First-principles data

Within hybrid DFT (HSE06), Pb substituting for Sc in AlB2-type ScB2 in P6/mmm (12.5% Pb) is found to have a density of states within about 0.4 eV of the Fermi energy of 0.257 states/eV per atom. The neutral Zn self-interstitial in Zn2SrBa in R3m (28-atom cell) was studied in HSEsol, where its density of states within about 0.4 eV of the Fermi energy equals 0.790 states/eV per atom.